crystal, symmetry, case, functional, remark, result
rhombohedral Sb₂Te₃, R3̄m, boron interstitial, HSE06, a charge may not be stable; a lower state may be missing; this method missed its lab check, highest stable charge 3 e
gas-phase dissociative electron attachment e⁻ + Mo(O)Me → MoMe⁻ + O, -, -, CCSD(T)//ωB97X-D3(BJ), not checked against measurements; some of this molecule's thresholds have a large triples correction, thermochemical threshold energy at 0 K 5.53 eV
baddeleyite-type HfO₂, -, "sulfur-on-oxygen substitution, O site type: 3 × Hf at mean 2.08 Å, spin polarization 0 μB at q = +2 and 1 μB at q = +1", DD-r²SCAN, "it has rearranged away from the named sites; a lower electronic state was found; one charge is never the lowest (negative U); the host also self-traps holes; such barriers missed their lab check, and real ones can be far lower", classical capture barrier from the configuration-coordinate curves (hole capture at charge +1) 0.03 eV; Marcus capture barrier (hole capture at charge +1) 0.02 eV
WOCl₄(ads) on clean Ru(0001), -, "coverage 0.99 per nm², reacted: split into WOCl3 (on Ru) and Cl (on Ru), 1 W-Cl bond opened", rev-vdW-DF2, -, shortest bond from adsorbate W to surface Ru 2.45 Å
a-InGaZnO₄ cooled at a rate of 270 × 10¹² K/s, -, "O atom (bonded to 1 In, 1 Ga and 2 Zn; 2.77 Å from the defect) at an O vacancy (charge 0; the missing O was bonded to 1 In and 2 Zn; nearest metals Zn at 1.4 Å, In at 1.7 Å, Zn at 1.8 Å, In at 3.2 Å and Zn at 3.5 Å)", HSE06 on r²SCAN geometries, such values missed their lab check; a learned potential made the glass; the structure isn't a minimum in HSE06, quadrupole coupling C_Q of ¹⁷O 2.72 MHz
RhAl(110) (CsCl structure) roughened with 0.25 ML of native adatoms randomly placed on lattice sites, -, "sample-averaged (N = 2), 100 Å² surface area per cell", r²SCAN + Boltzmann transport, this method missed its lab check on pure metals; a wider cell would probably scatter more, "diffuseness 1 - p of electron scattering (share of drift momentum lost, 0 if specular) 0.442; added resistivity times thickness per surface of a thick film (averaged over current directions) 12.50 μΩ cm nm; added resistivity times thickness per surface of a thick film (current along [001]) 15.72 μΩ cm nm; added resistivity times thickness per surface of a thick film (current along [1-10]) 9.29 μΩ cm nm"
saddle point for the gas-phase SnCl₄ + SiH₂I₂ → SnCl₃I + SiH₂ClI ligand-exchange reaction, -, singlet pathway, ωB97X-D3(BJ), -, Si-Cl distance (forming bond) 2.29 Å; Si-Cl Mayer bond order (forming bond) 0.72
β-Si3N4(0001) with 6.0 OH and 6.0 NH per nm², -, "reaction O-H* + HfCp(OMe)3 → O-Hf(C5H5)(OMe)2* + MeOH (HfCp(OMe)3 = (cyclopentadienyl)trimethoxohafnium), 1.50 nm² cell", r²SCAN+rVV10, the slab has a lower form, length of the new Hf-O bond in the product 1.96 Å
aqueous-phase Si–N bond breaking by H₃PO₄ in silicon nitride modeled by the Si(NH₂)₂F-NHSiH₃ cluster, -, "3 additional explicit water molecules, 1 M etchant, associative mechanism", PBE0-D3(BJ)/SMD//B3LYP-D4, "this method missed its lab check; probably overstates the barrier, as another protonated group would leave first; ωB97M-V's Si-N barriers are far below those from measured etch rates", "Gibbs energy barrier at 25 °C (largest rise from the reactants or any minimum reached first) 28.7 kJ/mol; log10 of the Eyring rate per bond in s⁻¹ (25 °C, 1 mol/L of etchant) 7.8"
H-covered Ge(110), -, "reaction SiHSiH3(g) + H* → SiH2(SiH3)* (insertion in a surface bond) at a surface Ge atom, 1.36 nm² cell", ωB97M-V//r²SCAN+rVV10 with a CCSD(T) cluster correction, not checked against measurements; a structure isn't fully relaxed, reaction energy (from the separated reactants to the product) -2.97 eV
amorphous In-Ga-Zn oxide (In:Ga:Zn = 1:1:2), -, "O atom (bonded to 1 Ga and 2 Zn at 1.84 to 1.95 Å), defect-free, quenched sample 2", HSE06 on r²SCAN geometries, such values missed their lab check; a learned potential made the glass, quadrupole coupling C_Q of ¹⁷O 3.82 MHz
RuAl, Pm-3m, "free-standing 0.75 nm thick (100) film, 5 atomic layers, both faces Al-terminated, with 5.6 H atoms/nm² adsorbed in an ordered layer on the top face", r2SCAN, -, relaxed interlayer spacing (layers 1 and 2 from the top) 1.384 Å; relaxed interlayer spacing (layers 2 and 3 from the top) 1.509 Å; relaxed interlayer spacing (layers 3 and 4 from the top) 1.576 Å
a-InGaO (In:Ga = 1:1), -, "Ga atom (bonded to 4 O at 1.80 to 1.88 Å), defect-free quenched configuration #4", r²SCAN with semicore states, such values missed their lab check; a learned potential made the glass, quadrupole coupling C_Q of ⁷¹Ga 8.7 MHz
rock-salt MgO with 2 Be for Mg in 16 formula units, -, "one quasi-random cell, (001) film at 0% biaxial strain, space group Cm, pseudocubic axes a ≤ b", PBEsol on r²SCAN+rVV10 geometries, not checked against measurements, mean Born effective charge of O along a -1.96 e; mean Born effective charge of O along b -1.97 e; mean Born effective charge of O along c -1.96 e
the fcc Ir(111) / 3 atomic planes of Ta-terminated rock-salt TaN(111) / fcc Ir(111) junction, -, "listed from the bottom up, matched at 4:3:4 surface cells, strained by up to 0.7%, each crystal's close-packed rows turned from the last one's by 30° then 30°, the two leads aligned", r2SCAN, an idealized interface, interlayer spacing (between the TaN and the upper Ir) 2.21 Å; shortest N-Ir distance (between the TaN and the upper Ir) 3.58 Å; shortest Ta-Ir distance (between the TaN and the upper Ir) 2.47 Å
hexagonal VB₂, -, -, r²SCAN+rVV10//rev-vdW-DF2, not checked against measurements, harmonic free energy of formation at 200 °C -0.773 eV/atom; harmonic free energy of formation at 300 °C -0.769 eV/atom; harmonic free energy of formation at 400 °C -0.766 eV/atom
O vacancy in amorphous In–Zn–O with a cation ratio In:Zn of 1:1, -, "Fermi level at the conduction band edge, relative to ½O₂", HSE06 (relaxed in HSE06), a learned potential made the glass; not checked against measurements, standard deviation over samples of the formation energy at the most stable site (charge +2) 0.25 eV; standard deviation over samples of the formation energy at the most stable site (charge 0) 0.19 eV
alpha-GeTe, R3m, "interstitial As, with the pure elements as reservoirs", r²SCAN+rVV10 with HSE06 band edges, a lower state may be missing; not checked against measurements, formation energy with Fermi level in mid gap 2.02 eV; most stable charge with Fermi level in mid gap -1 e
ZrHfO₄, P2₁, "silicon-on-oxygen substitution, ordered alloy, substitution at a 2a site surrounded by 2 zirconium, 1 hafnium and 1 oxygen atoms, on average 2.21 Å away", r2SCAN, -, "unpaired electrons (charge +6) 0.0; unpaired electrons (charge +2) 0.0; unpaired electrons (charge +1) 1; unpaired electrons (charge 0) 0.0; unpaired electrons (charge -2) 0.0; local moment on the Si atom (charge +1, in its PAW sphere) 0.09 μB"
SiF₃(OSiH₃) + NH₃ reaction yielding SiF₃(NH₂) + SiH₃(OH) in water, -, "in pure water, 1 M undissociated molecules, continuum solvation only", PBE0-D3(BJ)/SMD//B3LYP-D4, checked against only a few measurements, Gibbs energy of reaction at 25 °C 31.0 kJ/mol
LuRh3C, Pm-3m, r2SCAN structure, r²SCAN + SOC, -, mean Fermi velocity 4.80 ×10⁵ m/s
gas-phase dissociation ZnEt(NEt2)⁻ → ZnEt⁻ + NEt2, -, -, ωB97M-V//ωB97X-D3(BJ), not checked against measurements; the ion is at best metastable, dissociation energy at 0 K 1.82 eV
(111)B-oriented GaAs with a clean 2×2 surface, -, "reaction Ga(CH3)3(g) → Ga(CH3)2* + CH3* (dissociative adsorption) at two atoms of one trimer (bare As and bare As), lateral cell area of 1.66 nm²", ωB97M-V//r²SCAN+rVV10, not checked against measurements; other bonds change too, reaction energy (from the separated reactants to the product) 0.19 eV
rutile IrO₂, -, crystal structure from r2SCAN, LAK + Boltzmann transport with a constant mean free path, the same calculation in r2SCAN missed its lab check, ordinary weak-field Hall coefficient at 295 K (negative if electron-like) (field along a) 1.62 ×10⁻¹⁰ m³/C; ordinary weak-field Hall coefficient at 295 K (negative if electron-like) (field along c) -0.884 ×10⁻¹⁰ m³/C; ordinary weak-field Hall coefficient at 295 K (negative if electron-like) (averaged over directions) 0.783 ×10⁻¹⁰ m³/C
bare W(110), -, "reaction Hf(NMe2)4 → C8H23HfN4* + H* (by C-H scission; Hf(NMe2)4 = tetrakis(dimethylamido)hafnium) at a full inhibitor layer of ethanethiol (bound by EtSH → C2H5S* + ½ H2; 6.1 per nm²), 1.48 nm² cell, gas at 10 Pa", transition-state theory on r²SCAN+rVV10, "not checked against measurements; other bonds change too; the inhibitors move aside, over an unknown barrier; with estimated vibrations", log10 of the reverse rate constant in s⁻¹ (250 °C) 8.8
Ga dangling bond (backed by three As) with added OH near the interface of Al2O3 on In0.5Ga0.5As(110), -, 0.8 Å inside In₀.₅Ga₀.₅As from its lower (110) interface with Al₂O₃ (interface 2), HISS, "one site in one model; the site was built around H, so may be tight; a lower structure may be missing; the passivant also bonds to other atoms; includes a wider rearrangement of the stack; not checked against measurements", binding energy (positive if bound) relative to a free OH radical (charge 0 before and after) 5.33 eV; binding energy (positive if bound) relative to a free OH radical (Fermi level at the VBM of In0.5Ga0.5As) 3.89 eV; binding energy (positive if bound) relative to a free OH radical (Fermi level at mid-gap of In0.5Ga0.5As) 4.31 eV; binding energy (positive if bound) relative to a free OH radical (Fermi level at the CBM of In0.5Ga0.5As) 4.73 eV
gas-phase ion-pair formation e⁻ + Te(SiMe3)2 → Te(SiMe3)⁻ + SiMe3⁺ + e⁻, -, -, B2GP-PLYP-D3(BJ)//ωB97X-D3(BJ), not checked against measurements, thermochemical threshold energy at 0 K 7.02 eV
amorphous Al₂O₃ with 7.2×10¹⁴ OH/cm², -, "reaction Ru(tmm)(CO)3 → Ru(tmm)(CO)2* + CO (Ru(tmm)(CO)3 = tricarbonyl(trimethylenemethane)ruthenium) at a full inhibitor layer of butylphosphonic acid (bound by BuPO3H2 + OH* → PC4H10O3* + H2O; 5.4 per nm²), less one molecule per cell,, 1.11 nm² surface unit cell, gas-phase pressure of 10 Pa", transition-state theory on ωB97M-V//r²SCAN+rVV10, "not checked against measurements; a structure isn't fully relaxed; from a constrained structure, not a true saddle; one patch of a glass that a learned potential made; other bonds change too; the final products' energy is unknown; the reference layer relaxed to a lower form; the slab has a lower form; with estimated vibrations", "log10 of the net rate per site in s⁻¹, ignoring competing reactions (150 °C) -68.4; log10 of the net rate per site in s⁻¹, ignoring competing reactions (250 °C) -55.4; log10 of the net rate per site in s⁻¹, ignoring competing reactions (350 °C) -46.5"
silicon (001)-2x1 passivated with hydrogen except at the sites involved, -, "reaction SnH2* → Sn* + H2(g) (elimination from an adsorbed fragment; the group's H leaves with one of its own H atoms) bridging neighbouring atoms of two dimers in one row (Si and Si), lateral cell size 2.36 nm²", transition-state theory on HSE06-D3(BJ)//r²SCAN+rVV10, not checked against measurements, log10 of the rate constant of crossing the barrier in s⁻¹ (400 °C) 1.2; log10 of the rate constant of crossing the barrier in s⁻¹ (600 °C) 4.0; log10 of the rate constant of crossing the barrier in s⁻¹ (800 °C) 5.8; log10 of the rate constant of crossing the barrier in s⁻¹ (1000 °C) 7.0
x = 1.5 composition of a-SiOₓ modeled by Si₄₄O₆₆, -, "reaction Si-Si + NH3 → Si-NH2 + H-Si of one molecule with one Si-Si bond, representative site, bond length 2.33 Å, first shell of attacked Si: 3 O + 1 Si, first shell of leaving Si: 1 O + 3 Si at 104°, 108°, 114° to the bond", PBE0-D3(BJ) on r²SCAN+rVV10 geometries, the glass is a bond-switching model, "calculated gap of the cell at Γ (before the molecule comes) 4.65 eV; calculated gap of the cell at Γ (with the molecule beside it, before it reacts) 4.64 eV; calculated gap of the cell at Γ (in the product) 4.67 eV"
clean Co(0001), -, "tetrakis(dimethylamido)hafnium adsorbed on a full inhibitor layer of ethanol (bound by EtOH → C2H5O* + ½ H2; 5.4 per nm²), 1.47 nm² surface unit cell, gas-phase pressure of 10 Pa", transition-state theory on r²SCAN+rVV10, not checked against measurements; with estimated vibrations, "log10 of the equilibrium fractional coverage by the intact molecule, ignoring reactions (250 °C) -9.6"
"freestanding (011)-oriented ZrO₂ thin film 8 cation layers thick, cut from the ferroelectric orthorhombic Pca2_1 phase", -, "polar along c, added F⁻/H⁺ ion pairs at 1 per 38 Å² cell, anion on the positive face and cation on the negative", LDA on r²SCAN+rVV10 geometries, not checked against measurements; sensitive to the arrangement of H, vacuum level at the polarization's positive face minus that at its negative face 2.23 eV